Simulation summary

As2O3 [Pnma]
functional: r²SCAN+D4
density ρ: 4.66 g/cm³
E_hull (compound itself excluded from the hull): 234 meV atom⁻¹
lab value: As2O3 (arsenolite, Fd-3m): density = 3.87 g/cm³ (298 K, X-ray density)

NiSeO₃ [Pnma]
functional: r²SCAN+U
density ρ: 5.59 g/cm³

I [I4₁/amd]
functional: PBE
density ρ: 4.75 g/cm³
E_hull (compound itself excluded from the hull): 112 meV atom⁻¹
E_coh per atom: 1.20 eV per atom
N(E_F): 0.50 per eV per atom
lab value: I (Cmce): cohesive energy = 1.1073 eV per atom (standard enthalpy of atomization at 298 K); I2 (orthorhombic, Cmce): density = 4.93 g/cm³ (293 K)

SrBeS₂ [I4̄2d]
functional: PBE
density ρ: 3.27 g/cm³
E_hull (compound itself excluded from the hull): 157 meV atom⁻¹
E_coh per atom: 4.33 eV per atom

Ra2SrTe6 [I422]
functional: r²SCAN+rVV10
density ρ: 6.17 g/cm³
E_hull (compound itself excluded from the hull): 34 meV atom⁻¹
E_coh per atom: 3.60 eV per atom

HfMnPt₂ [Fm3̄m]
functional: r2SCAN
density ρ: 15.43 g/cm³
E_hull (compound itself excluded from the hull): 73 meV atom⁻¹
E_coh per atom: 6.16 eV per atom
N(E_F): 0.51 per eV per atom

EuOBr [P4/nmm]
functional: PBE
density ρ: 5.77 g/cm³
E_hull (compound itself excluded from the hull): -70 meV atom⁻¹
E_coh per atom: 4.58 eV per atom
N(E_F): 1.78 per eV per atom
lab value: density = 6.67 g/cm³

MgAs₂O₆ [P3̄1m]
functional: r2SCAN
density ρ: 5.00 g/cm³
E_hull (compound itself excluded from the hull): -49 meV atom⁻¹
E_coh per atom: 4.49 eV per atom

ThAs2 [P4/nmm]
functional: r2SCAN
density ρ: 8.73 g/cm³
E_hull (compound itself excluded from the hull): 15 meV atom⁻¹
E_coh per atom: 5.10 eV per atom
N(E_F): 0.30 per eV per atom

Ba₂CaCl₆ [P2₁/c]
functional: r²SCAN+rVV10
density ρ: 3.34 g/cm³
E_hull (compound itself excluded from the hull): 42 meV atom⁻¹
E_coh per atom: 4.53 eV per atom

GdO(OH) [P6₃mc]
functional: r²SCAN+rVV10
density ρ: 7.17 g/cm³
E_coh per atom: 5.75 eV per atom

YCuBeSi₂ [I4̄m2]
functional: PBE
density ρ: 4.75 g/cm³
E_coh per atom: 4.60 eV per atom
N(E_F): 0.25 per eV per atom

Li2MgZrO4 [I-4m2]
functional: r²SCAN+rVV10
density ρ: 4.09 g/cm³
E_hull (compound itself excluded from the hull): 15 meV atom⁻¹
E_coh per atom: 5.79 eV per atom

HS₂O₄F₃ [P1̄]
functional: r²SCAN+D4
density ρ: 2.48 g/cm³
E_hull (compound itself excluded from the hull): 119 meV atom⁻¹

Th3Pt3Sb4 [I-43d]
functional: r²SCAN+rVV10
density ρ: 12.13 g/cm³
E_coh per atom: 6.13 eV per atom

Ag₃SbTe₃ [Cc]
functional: r²SCAN+rVV10
density ρ: 6.93 g/cm³
E_coh per atom: 2.89 eV per atom

Hg₂ReO₄(OH) [P1̄]
functional: r²SCAN+rVV10
density ρ: 7.54 g/cm³
E_hull (compound itself excluded from the hull): 10 meV atom⁻¹
E_coh per atom: 4.08 eV per atom

MgIn2SnSb4 [I-4]
functional: r2SCAN
density ρ: 5.11 g/cm³
E_hull (compound itself excluded from the hull): 5 meV atom⁻¹

RaCdSnTe₄ [I4̄]
functional: r²SCAN+rVV10
density ρ: 5.79 g/cm³
E_hull (compound itself excluded from the hull): 39 meV atom⁻¹
E_coh per atom: 3.15 eV per atom

beta-tridymite SiO2 [P63/mmc]
functional: PBE
density ρ: 1.92 g/cm³
E_hull (compound itself excluded from the hull): 15 meV atom⁻¹
E_coh per atom: 6.37 eV per atom
lab value: density = 2.2 g/cm³ (high tridymite, given as specific gravity); SiO2 (phase not stated): cohesive energy = 424 kcal/mol

Hf₂VN₃ [C2/m]
functional: r2SCAN
density ρ: 11.31 g/cm³
E_coh per atom: 7.00 eV per atom
N(E_F): 0.12 per eV per atom

Cs₂TiVCl₆ [P3̄m1]
functional: r²SCAN+rVV10
density ρ: 3.58 g/cm³
E_coh per atom: 4.05 eV per atom

Yb2Y3P4 [R-3m]
functional: r2SCAN
density ρ: 5.41 g/cm³
E_hull (compound itself excluded from the hull): 44 meV atom⁻¹
E_coh per atom: 4.93 eV per atom
N(E_F): 0.86 per eV per atom

Rb₂CuInI₆ [P2₁/c]
functional: r²SCAN+rVV10
density ρ: 4.93 g/cm³
E_hull (compound itself excluded from the hull): 50 meV atom⁻¹
E_coh per atom: 2.66 eV per atom